crystal, symmetry, case, theory, remark, result
Ba2Bi, I4/mmm, r2SCAN structure, HSE06 + Boltzmann transport with a constant mean free path, "not checked against measurements; without dispersion, so weakly bound layers or chains may lie too far apart", "three-axis-averaged transverse orbital Δρ/ρ(0) at Bℓ = 100 T nm (ℓ the mean free path) 5.6 %; three-axis-averaged transverse orbital Δρ/ρ(0) at Bℓ = 1000 T nm (ℓ the mean free path) 120 %; longitudinal orbital magnetoresistance Δρ/ρ at Bℓ = 100 T nm, averaged over three axes 3.4 %; longitudinal orbital magnetoresistance Δρ/ρ at Bℓ = 1000 T nm, averaged over three axes 37 %"
a-SiO2 with a surface OH coverage of 4.1 per nm², -, "tetraisopropoxohafnium adsorbed on a full inhibitor layer of acetic acid (bound by AcOH + OH* → C2H3O2* + H2O; 3.4 per nm²), simulation cell cross-section 1.45 nm²", transition-state theory on HSE06-D3(BJ)//r2SCAN+rVV10, not checked against measurements; one patch of a glass that a learned potential made; the slab has a lower form; with estimated vibrations, "Ea(molecular desorption, 250 °C) in the Arrhenius rate law 1.37 eV; base-10 logarithm of the rate constant for desorption of the intact molecule in s⁻¹ at 150 °C 6.8; base-10 logarithm of the rate constant for desorption of the intact molecule in s⁻¹ at 250 °C 9.9; base-10 logarithm of the rate constant for desorption of the intact molecule in s⁻¹ at 350 °C 12.0"
reaction Ta((CH3)3CN)(N(CH3)2)3(g) + 2 SiH3CH3(g) → TaSi2(s) + CH3C(CH2)CH3(g) + 1/3 CH3CHCH2(g) + 3 CH3NCH2(g) + HCN(g) + 13/2 H2(g), -, -, optB88-vdW//rev-vdW-DF2, "this method missed its lab check, putting depositions too far uphill", ΔE_elec of reaction 7.21 eV; Gibbs free energy change at 200 °C for gaseous reactants and products each at 1 bar 0.49 eV; Gibbs free energy change at 300 °C for gaseous reactants and products each at 1 bar -0.67 eV; Gibbs free energy change at 400 °C for gaseous reactants and products each at 1 bar -1.85 eV
electron-impact fragmentation of Ga(SiH3)3 gas into the positive ion Ga(SiH3)2⁺ and the negative ion SiH3⁻, -, -, CCSD(T)//ωB97X-D3(BJ), not checked against measurements, thermochemical reaction threshold ΔE(0 K) 7.68 eV
bare (0001) face of ruthenium, -, "reaction HfCl4 → HfCl3* + Cl* at a full inhibitor layer of acetylacetone (enol) (bound by Hacac → C5H7O2* + ½ H2; 2.5 per nm²), less one molecule per cell,, simulation cell cross-section 1.57 nm²", r2SCAN+rVV10, not checked against measurements, "ETS relative to the separated reactants -1.91 eV; ΔETS = ETS(with inhibitor) − ETS(without inhibitor), best site on each surface 0.91 eV; adsorbed-product state energy with respect to the isolated reactants -2.49 eV"
intermetallic Al3Ti, I4/mmm, "random distribution of titanium vacancies, D0₂₂ structure, 12.0 defects per 100 lattice sites, i.e. 48% of the Ti sublattice", PBEsol, "many defects may have changed form on relaxing; a cell changed shape, which a film might not allow", density of states at the Fermi level 0.46 states/(eV atom)
H2O2 + Si(OH)2(SiH3)2 → Si(OH)2(OOH)(SiH3) + SiH4 (in water), -, "in pure water, 1 M undissociated molecules, continuum solvation only", PBE0-D3(BJ)/SMD//B3LYP-D4, checked against only a few measurements, ΔG at 25 °C -83.1 kJ/mol
gas-phase dissociative electron attachment e⁻ + TiCl3(OPh) → TiCl2(OPh) + Cl⁻, -, -, r2SCAN-D4//ωB97X-D3(BJ), not checked against measurements, thermochemical reaction threshold ΔE(0 K) 0.69 eV
Ag(110)/wz-AlN(0001)/Ag(110) heterostructure under short-circuit conditions, -, "8 cation layers, mismatch taken up by straining the fcc Ag, abrupt interfaces, no domain walls, layers counted from the electrode the polarization points away from", r2SCAN+rVV10, not checked against measurements; the electrode is strained by up to 7.0%; an electrode reconstructed, layer-averaged cation Bader charge (cation layer 7) 2.40 e; layer-averaged cation Bader charge (cation layer 8) 2.24 e
the reaction CH3N(CH2)CH2* → CH3N(CH)CH2* + H* on Mo(110), -, -, rev-vdW-DF2, not checked against measurements, ΔrE for separately adsorbed species -0.39 eV
the reaction IrCp(CO)2* → Ir(cyclo[CCHCHCHCH])(CO)2* + H* on Ir(211), -, -, optB88-vdW//rev-vdW-DF2, the same calculation in rev-vdW-DF2 missed its lab check; a pose with a barely broken bond is lower; it probably has a faster way to split, Ea from the adsorbed reactant 0.69 eV
otherwise H-covered Si(110), -, "band of the Si-H stretch of SiH bonded to Ge and two Si (one mode per cell) at the reacting site after the step SiH4(g) → SiH3* + H* (at two bonded surface atoms (bare Ge and bare Ge)), 1.3 nm² cell", r2SCAN+rVV10, the product may have lower forms, harmonic vibrational frequency 2149 cm^-1; anharmonicity-corrected wavenumber (Morse model) 2069 cm^-1; harmonic wavenumber after deuteration (H → D) 1545 cm^-1
Al(acac)(CH3)* → Al(CH3)* + acac* on the Al/Sc-terminated Al3Sc(111) surface, -, acac: acetylacetonate, harmonic transition-state theory on RPBE//rev-vdW-DF2, DFT didn't follow the whole path, "log10 of the forward rate constant in s⁻¹ at 200 °C 6.7; log10 of the forward rate constant in s⁻¹ at 300 °C 7.7; log10 of the forward rate constant in s⁻¹ at 400 °C 8.4; log10 kb (s⁻¹ per site, unit coverages) at 300 °C 4.9"
bare (110) face of tungsten, -, "reaction Hhfac → C5HF6O2* + H* (by C-H scission; Hhfac = hexafluoroacetylacetone (enol)), simulation cell cross-section 1.13 nm²", rev-vdW-DF2//r2SCAN+rVV10, not checked against measurements, adsorbed-product state energy with respect to the isolated reactants -3.53 eV
perovskite SrTiO3 with 1 Sr replaced by Ba in a supercell of 4 formula units, -, "(001) film clamped to the lattice of SrVO3, space group Cmm2", LDA, not checked against measurements; for one orientation of the dopants, calculated VBM–CBM gap 2.09 eV
InAs (F-43m) with a substitutional tellurium concentration of 1.1×10²¹ cm⁻³ (6.25% of the arsenic sublattice), -, "regular array of uncharged dopant atoms, r2SCAN+rVV10-optimized cell of the undoped host, spin-orbit effects omitted", HSE06 on r2SCAN geometries, this method missed its lab check, calculated dopant-induced band-gap change ΔEg between host-derived band edges 0.034 eV
3C-CSi, -, "Sn incorporated on the Si sublattice, 1e20 neutral defects per cm³ at 300 K, in the relaxation time approximation", r2SCAN + T-matrix and Boltzmann transport, this method missed its lab check; may not be converged in the phonon mesh, upper cutoff frequency for 50% of the cumulative phonon thermal conductivity 2.6 THz; phonon mean free path Λ corresponding to a normalized cumulative thermal conductivity of 50% 750 nm
process H2O2 + Si(OH)3(OGe(OH)3) → Ge(OH)3(OOH) + Si(OH)4 in the aqueous phase, -, "in pure water, 1 M undissociated molecules, continuum solvation only", LC-ωPBE-D3(BJ)/SMD//B3LYP-D4, checked against only a few measurements, ΔG at 25 °C 20.2 kJ/mol
gas-phase DI channel e⁻ + GeBr2I → 2e⁻ + GeBrI⁺ + Br, -, -, B2GP-PLYP-D3(BJ)//ωB97X-D3(BJ), not checked against measurements, thermochemical reaction threshold ΔE(0 K) 10.78 eV
a-Si3N4 slab terminated by NH2 (4.3 nm⁻²) and NH (4.3 nm⁻²), -, "MoO2Cl2 adsorbed on a full inhibitor layer of HCOOH (bound by HCOOH + NH2* → CHO2* + NH3; 4.3 per nm²), 10 Pa gas pressure, 1.16 nm² cell", transition-state theory on r2SCAN+rVV10, not checked against measurements; one patch of a glass that a learned potential made; the slab has a lower form; with estimated vibrations, "log10 of the equilibrium fractional coverage of the molecular (non-dissociated) precursor state at 400 °C, ignoring its reactions -6.8"
HfO2, Pca21, "B migration by the interstitial mechanism, path: the lowest for long-range travel along one line, charge -1", r2SCAN, a rival form or path lies close; not checked against measurements, "migration volume (positive if pressure raises the barrier) 4.4 Å3; biaxial strain sensitivity of the activation energy for migration, (001) plane, tension positive -14 meV/%; strain derivative of the migration barrier for uniaxial stress along [100] (tensile strain positive) -15 meV/%"
GaAl7N8, Cm, "S on N's site, an ordered alloy, on the 4b site with 4 Al neighbours at a mean 1.89 Å", DD-RSH-CAM, a lower state may be missing; a less sure level; may be too shallow; this method missed its lab check, (+1/0) thermodynamic transition level above the valence band edge 5.76 eV; (+1/0) thermodynamic transition level below the conduction band edge 0.22 eV
free-standing (001) slab of tetragonal (P42/nmc) Hf0.5Zr0.5O2 with 6 cation layers, -, "indexed on a 3.6 × 3.6 × 5.2 Å cell, Hf and Zr in alternate planes, in-plane lattice relaxed, with areas as cut, bare", LDA on r2SCAN+rVV10 geometries, not checked against measurements, ΔE_bulk of the parent phase relative to the m-phase (P21/c) 84.5 meV per cation
a bilayer of H-WSTe (S-W-Te from the bottom) on WSe2 midway between AbA BaB and AbA CbC stacking, -, "sites lettered from the bottom, anions in capitals, strained to a common lattice", HSE06-D3(BJ) on r2SCAN+rVV10 geometries, not checked against measurements, dipole potential step (upper vacuum relative to lower vacuum) 1470.2 mV
the aqueous cleavage of the Si-N bond of Si(NHSiH3)3-NH2 (a cluster model of silicon nitride) by HO2⁻ (keeping its O-O bond), -, "3 further explicit waters, etchant at 1 mol/L, associative path", LC-ωPBE-D3(BJ)/SMD//B3LYP-D4, this method missed its lab check, "free energy of adduct intermediate IM3 with respect to the isolated reactants at 25 °C 30.5 kJ/mol; G_rel of the 4th TS (Si–N bond-breaking step, 25 °C, separated reactants as reference) 42.0 kJ/mol; Gibbs free energy of the product complex relative to the separated reactants at 25 °C -19.0 kJ/mol"
Al–N(CH3)2 bond cleavage in Al(N(CH3)2)* to give Al* + N(CH3)2* on the Al-terminated (110) surface of Al3Ta, -, -, RPBE//rev-vdW-DF2, -, Ea from the adsorbed reactant 0.26 eV
beta-Ga2O3, C2/m, "Cl incorporated on the O sublattice, O site (3 × Ga, 1.84–1.94 Å), q = +1", r2SCAN, "such values missed their lab check, which had only other elements", "initial-state Ga 2p core-level shift ΔEB with respect to the perfect crystal for the atom at 2.3 Å from the defect centre 1.11 eV; Ga 2p core-electron binding energy shift ΔCEBE referenced to defect-free bulk (initial-state model, mean of 2 atoms at a distance of 2.4 Å from the defect centre) 0.78 eV; Ga 2p core-electron binding energy shift ΔCEBE referenced to defect-free bulk (initial-state model, mean of 2 atoms at a distance of 3.1 Å from the defect centre) 0.34 eV"
Σ75 (7-51)[11-2] symmetric tilt grain boundary in rock-salt TiC, -, -, r2SCAN, not checked against measurements, grain boundary energy per unit area 2.368 J m-2; area-normalised excess volume 0.26 Å
the gas-phase reaction BBr3 + H2O → BBr2(OH) + HBr, -, -, r2SCAN-D4//PBE0-D3(BJ), not checked against measurements; the barrier from the reactants' complex may be much higher, one-step activation enthalpy at 298 K relative to the separated reactants 13.5 kJ/mol
the aqueous equilibrium [Zn(NH3)3(H2O)3]²⁺ + NH3 ⇌ [Zn(NH3)4]²⁺ + 3 H2O, -, -, r2SCAN-D4/SMD//B3LYP-D4 with no outer waters, the same calculation in ωB97M-V/SMD missed its lab check; the method's mean absolute error on like measurements is 8.8 log units, lg K for complex formation at 25 °C 7.8
pristine TiN(100) against an amorphous SiO2 surface carrying 4.1 OH groups per nm², -, "initial uptake of WCl5 after the inhibitor aniline (100 Pa; a layer with a one-molecule gap in each cell wherever it stays), 10 Pa precursor partial pressure", transition-state theory on r2SCAN+rVV10 (no better than guessing on published processes), "this method missed its lab check on sticking probabilities; first steps on ideal surfaces, not a film's selectivity; one patch of a glass that a learned potential made; the slab has a lower form; this approach missed its lab check on selectivity; uptake on TiN(100) is rough", log10 of the uptake rate on TiN(100) over that on SiO2 at 250 °C 0.1; log10 of the uptake rate on TiN(100) over that on SiO2 at 400 °C 0.7; log10 of the uptake rate on TiN(100) over that on SiO2 at 550 °C 1.2
h-BN, P63/mmc, "complex of a N vacancy defect and H in an interstitial position, at the measured lattice, charge -1, C1 but nearly Cs symmetry, local vibrational mode: the only one, mainly a stretch of B-H", PBEsol, -, harmonic frequency 2631 cm^-1